First-principles data

| formula | symmetry | case | method | remark | result |
|---|---|---|---|---|---|
| Cu2ZnSnS4 | I-4 | Au substituting for Cu (site 2 of 2), 1 in 8 | hybrid DFT (HSE06) | - | calculated highest occupied to lowest unoccupied eigenvalue gap 1.233 eV |
| Hg7Se2Te5 | Cm | Bi substituting for Te (site 2 of 5), 6.67% Bi | hybrid DFT (HSE06) | - | calculated highest occupied to lowest unoccupied eigenvalue gap 0.000 eV |
| rhombohedral MoSc3O6 | No. 148 | hafnium atom occupying a scandium lattice site, 1 out of 12 | hybrid DFT (HSE06) | doubtful: two programs disagree under PBEsol | calculated highest occupied to lowest unoccupied eigenvalue gap 1.596 eV; total magnetic moment per cell 11 Bohr magnetons |
| monoclinic ZnN6 | No. 5 | neutral nitrogen monovacancy (site 8 of 8), periodic cell with 42 atoms | SCAN+rVV10 | - | calculated highest occupied to lowest unoccupied eigenvalue gap 1.398 eV |
| monoclinic In4NP2As | No. 6 | - | hybrid DFT (HSE06) | - | calculated highest occupied to lowest unoccupied eigenvalue gap 0.090 eV |
| monoclinic Hg3SSe2 | No. 9 | - | hybrid DFT (HSE06) | - | calculated highest occupied to lowest unoccupied eigenvalue gap 0.090 eV |
| monoclinic Al5GaN4P2 | No. 8 | neutral aluminum monovacancy (site 3 of 5), periodic cell with 24 atoms | DFT-PBEsol | - | calculated highest occupied to lowest unoccupied eigenvalue gap 0.000 eV |
| BaHfV2O8 | P-3m1 | N substituting for O (3-fold site), 4.17% N | PBE0 | - | calculated highest occupied to lowest unoccupied eigenvalue gap 3.022 eV; total magnetic moment per cell 1 Bohr magnetons; maximum site-projected spin moment 0.631 Bohr magnetons |
| orthorhombic Sn2Ge3SiN8 | No. 44 | bismuth atom occupying a germanium lattice site (4-fold site), 1 out of 6 | BEEF-vdW | - | calculated highest occupied to lowest unoccupied eigenvalue gap 0.000 eV |
| triclinic GaIn3P2Sb2 | No. 1 | zinc atom occupying a gallium lattice site, 1 out of 4 | DFT-PBEsol | - | calculated highest occupied to lowest unoccupied eigenvalue gap 0.000 eV |
| cubic calcium hexafluorotitanate (CaTiF6) | No. 225 | oxygen atom occupying a fluorine lattice site, 1 out of 24 | hybrid DFT (HSE06) | - | calculated highest occupied to lowest unoccupied eigenvalue gap 2.841 eV; total magnetic moment per cell 1 Bohr magnetons; maximum site-projected spin moment 0.763 Bohr magnetons |
| tetragonal lead diselenide (PbSe2) | No. 140 | antimony atom occupying a lead lattice site, 1 out of 8 | optB88-vdW | - | calculated highest occupied to lowest unoccupied eigenvalue gap 0.000 eV |
| orthorhombic CrIn2TeO8 | No. 65 | - | r2SCANh | - | calculated highest occupied to lowest unoccupied eigenvalue gap 1.429 eV; maximum site-projected spin moment 1.859 Bohr magnetons |
| triclinic WLuO4Cl | No. 2 | tellurium atom occupying a chlorine lattice site, 1 out of 4 | hybrid DFT (HSE06) | - | calculated highest occupied to lowest unoccupied eigenvalue gap 1.757 eV; total magnetic moment per cell 1 Bohr magnetons; maximum site-projected spin moment 0.600 Bohr magnetons |
| monoclinic RhCuCa3O6 | No. 15 | neutral antisite rhodium on the calcium sublattice (site 2 of 2), periodic cell with 44 atoms | DFT-PBEsol | doubtful: the moment doesn't fit the electron count, so bands are partly filled on this k-mesh | calculated highest occupied to lowest unoccupied eigenvalue gap 0.000 eV |
| 21R-silicon carbide | - | bromine atom occupying a carbon lattice site (site 1 of 7), 14.3% Br substitution | DFT (r2SCAN) | - | calculated highest occupied to lowest unoccupied eigenvalue gap 0.000 eV |
| triclinic bismuth niobate (BiNbO4) | No. 2 | ruthenium atom occupying a niobium lattice site (site 1 of 2), 1 out of 4 | BEEF-vdW | - | calculated highest occupied to lowest unoccupied eigenvalue gap 0.529 eV |
| orthorhombic Si7GeSn6 | No. 44 | neutral tin monovacancy (site 2 of 6), periodic cell with 28 atoms | MS1 | - | calculated highest occupied to lowest unoccupied eigenvalue gap 0.000 eV |
| hexagonal BiSnRb | No. 186 | calcium atom occupying a rubidium lattice site, 1 out of 8 | hybrid DFT (HSE06) | - | calculated highest occupied to lowest unoccupied eigenvalue gap 0.000 eV |
| cubic perovskite strontium metasilicate | - | iridium atom occupying a silicon lattice site, 1 out of 8 | DFT (r2SCAN) | doubtful: the run may have ended in a false, metastable or unconverged electronic or spin state | calculated highest occupied to lowest unoccupied eigenvalue gap 0.000 eV |
| tetragonal Hg2AgBSe4 | No. 82 | gold atom occupying a silver lattice site, 1 out of 4 | PBEsol+D3(BJ) | - | calculated highest occupied to lowest unoccupied eigenvalue gap 0.000 eV |
| tetragonal Cs2TeCl4I2 | No. 139 | neutral tellurium monovacancy, periodic cell with 36 atoms | DFT (LDA) | - | calculated highest occupied to lowest unoccupied eigenvalue gap 0.354 eV |
| monoclinic Sn2Ge3SSe4 | No. 8 | neutral germanium monovacancy (site 3 of 3), periodic cell with 30 atoms | DFT (LDA) | - | calculated highest occupied to lowest unoccupied eigenvalue gap 0.000 eV |
| monoclinic PtNaRbAs2 | No. 15 | neutral lithium interstitial, periodic cell with 30 atoms | DFT-PBEsol | - | calculated highest occupied to lowest unoccupied eigenvalue gap 0.000 eV |